N12 gives Au substituting for Ca in CaGe2O5 (Pbam) (1 in 4) a total spin moment ms of the cell of 1 Bohr magnetons and a highest spin moment of any atom of 0.500 Bohr magnetons. DFT (r2SCAN) gives a titanium dopant on an indium site in wurtzite indium arsenide (substitution level 1/18) (remark: doubtful: the moment doesn't fit the electron count, so bands are partly filled on this k-mesh) a total spin moment ms of the cell of 0.750 Bohr magnetons and a highest spin moment of any atom of 0.663 Bohr magnetons. BLYP gives a platinum dopant on a manganese site in orthorhombic MgMn2O4 (magnesium manganite) (#70) (substitution level 1/8) a total spin moment ms of the cell of 3 Bohr magnetons and a highest spin moment of any atom of 3.434 Bohr magnetons. SOGGA gives a chromium dopant on a zinc site in zinc-blende ZnTe (substitution level 1/16) a total spin moment ms of the cell of 4.002 Bohr magnetons and a highest spin moment of any atom of 3.618 Bohr magnetons. DFT (PBEsol) predicts that a zinc dopant on a manganese site in tetragonal MnPtNi2 (#119) (substitution level 1/8) (remark: doubtful) has a total spin moment ms of the cell of 1.502 Bohr magnetons. hybrid DFT (HSE06) predicts that a sulfur dopant on a selenium site in orthorhombic SrFe2OSe2 (#59) (substitution level 1/8) (remark: not the ground state) has a total spin moment ms of the cell of 32 Bohr magnetons and a highest spin moment of any atom of 3.658 Bohr magnetons. PBEsol+SOC gives Co substituting for Ge in ilmenite-type ZnGeO3 (R-3) (1 in 8) a total spin moment ms of the cell of 0.983 Bohr magnetons, a highest spin moment of any atom of 0.710 Bohr magnetons and a largest absolute orbital contribution to an atom's magnetic moment of 0.012 Bohr magnetons. DFT (r2SCAN) predicts that a rhenium dopant on a gallium site (6-fold site) in orthorhombic Ga2GeO5 (#58) (substitution level 1/8) (remark: doubtful: the moment doesn't fit the electron count, so bands are partly filled on this k-mesh) has a total spin moment ms of the cell of 2.319 Bohr magnetons and a highest spin moment of any atom of 1.312 Bohr magnetons. DFT (PBEsol) predicts that a manganese dopant on an iridium site in cubic NaPbIrH6 (#216) (substitution level 1/4) has a total spin moment ms of the cell of 2 Bohr magnetons and a highest spin moment of any atom of 1.567 Bohr magnetons. DFT (r2SCAN) gives a chromium dopant on a magnesium site (4-fold site) in orthorhombic Mg2SiO4 (magnesium orthosilicate) (#36) (substitution level 1/12) a total spin moment ms of the cell of 4 Bohr magnetons and a highest spin moment of any atom of 3.228 Bohr magnetons. DFT (PBEsol) gives a chromium dopant on a silicon site in monoclinic Si2CN4 (#7) (substitution level 1/8) (remark: doubtful: it relaxed to a cell whose proportions differ from the given one's by over 8%) a total spin moment ms of the cell of 2 Bohr magnetons and a highest spin moment of any atom of 1.438 Bohr magnetons. DFT-LDA gives Cd substituting for Bi (site 1 of 2) in BiTaO4 (P-1) (1 in 4) (remark: doubtful) a total spin moment ms of the cell of 0.452 Bohr magnetons and a highest spin moment of any atom of 0.069 Bohr magnetons. r2SCAN+D3(BJ) predicts that a phosphorus dopant on a selenium site (site 3 of 3) in trigonal ZrSn2Se6 (#164) (substitution level 1/24) (remark: doubtful) has a total spin moment ms of the cell of 0.996 Bohr magnetons. DFT (r2SCAN) gives a neutral copper interstitial defect in monoclinic KVS2O8 (#12) (periodic cell with 36 atoms) a total spin moment ms of the cell of 7 Bohr magnetons and a highest spin moment of any atom of 2.003 Bohr magnetons. DFT-LDA predicts that a tin dopant on an aluminum site in tetragonal SrGaAlS4 (#125) (substitution level 1/4) has a total spin moment ms of the cell of 0.966 Bohr magnetons and a highest spin moment of any atom of 0.191 Bohr magnetons. r2SCAN+rVV10 gives a vanadium dopant on a manganese site in rhombohedral CoMnO3 (#148) (substitution level 1/8) a total spin moment ms of the cell of 2 Bohr magnetons and a highest spin moment of any atom of 2.619 Bohr magnetons. vdW-DF2 predicts that a zinc dopant on a molybdenum site in 2H-molybdenum disulfide (#194) (substitution level 1/18) (remark: doubtful: the moment doesn't fit the electron count, so bands are partly filled on this k-mesh) has a total spin moment ms of the cell of 1.668 Bohr magnetons and a highest spin moment of any atom of 0.187 Bohr magnetons. HSEsol predicts that a neutral Mn-on-Cu antisite in SrCuMnSe3 (P21/m) (24-atom cell) has a total spin moment ms of the cell of 22 Bohr magnetons and a highest spin moment of any atom of 4.420 Bohr magnetons. DFT (r2SCAN) gives a bismuth dopant on an antimony site in triclinic Sb2VO5 (#2) (substitution level 1/8) a total spin moment ms of the cell of 0.001 Bohr magnetons and a highest spin moment of any atom of 0.999 Bohr magnetons. DFT (r2SCAN) predicts that a neutral Cl-on-In antisite in MgInCl3 (Pm-3m) (40-atom cell) (remark: doubtful: the cell's symmetry or starting geometry may have kept it from a lower structure) has a total spin moment ms of the cell of 1.97 Bohr magnetons and a highest spin moment of any atom of 0.731 Bohr magnetons. TPSS predicts that a neutral nitrogen-site vacancy (next to 3 Al and 1 In) in trigonal ScInAl2N4 (#156) (periodic cell with 32 atoms) (remark: doubtful) has a total spin moment ms of the cell of 0.242 Bohr magnetons and a highest spin moment of any atom of 0.013 Bohr magnetons. r2SCAN-L gives a neutral gallium-site vacancy in orthorhombic PdCuGaO4 (#74) (periodic cell with 28 atoms) (remark: doubtful) a total spin moment ms of the cell of 0.301 Bohr magnetons and a highest spin moment of any atom of 0.046 Bohr magnetons. DFT (r2SCAN) predicts that Na substituting for Sr in LiSr3IrO6 (R-3c) (1 in 12) has a total spin moment ms of the cell of 9 Bohr magnetons and a highest spin moment of any atom of 1.091 Bohr magnetons. r2SCAN+D3(BJ)-ATM gives a boron dopant on a silicon site in trigonal Hf2ZrSiC4 (#156) (substitution level 1/4) a total spin moment ms of the cell of 1 Bohr magnetons and a highest spin moment of any atom of 0.350 Bohr magnetons. DFT (r2SCAN) predicts that a gold dopant on an iron site in rhombohedral LiLa2FeO6 (#148) (substitution level 1/4) (remark: not the ground state) has a total spin moment ms of the cell of 9 Bohr magnetons and a highest spin moment of any atom of 2.467 Bohr magnetons. DFT (r2SCAN) predicts that an oxygen dopant on a fluorine site in trigonal Rb2ZrF6 (rubidium hexafluorozirconate) (#164) (substitution level 1/18) has a total spin moment ms of the cell of 1 Bohr magnetons and a highest spin moment of any atom of 0.866 Bohr magnetons. DD-PBE0 predicts that an antimony dopant on a sulfur site (6-fold site) in tetragonal Mg6ZrS8 (#139) (substitution level 1/16) (remark: doubtful) has a total spin moment ms of the cell of 1 Bohr magnetons. DFT (r2SCAN) gives triclinic Sr2In4O7N (#1) (two solute atoms near each other) a total spin moment ms of the cell of 2 Bohr magnetons, a highest spin moment of any atom of 0.785 Bohr magnetons and a pair binding energy (negative = bound) of -0.025 eV. DFT (r2SCAN) predicts that a neutral strontium-site vacancy in cubic Sr2OsH6 (#225) (periodic cell with 72 atoms) has a total spin moment ms of the cell of 2 Bohr magnetons. DFT (r2SCAN) predicts that a cadmium dopant on a cobalt site (12-fold site) in cubic Co4N (tetracobalt nitride) (#221) (substitution level 1/32) (remark: doubtful) has a total spin moment ms of the cell of 51.73 Bohr magnetons. r2SCAN+rVV10 predicts that a vanadium dopant on a gold site in L12-ordered Au3Cu (substitution level 1/24) (remark: doubtful) has a total spin moment ms of the cell of 3.354 Bohr magnetons. hybrid DFT (HSE06) predicts that a tantalum dopant on a zirconium site in Ruddlesden-Popper Ba2ZrO4 (substitution level 1/5) (remark: doubtful) has a total spin moment ms of the cell of 0.500 Bohr magnetons and a highest spin moment of any atom of 0.178 Bohr magnetons.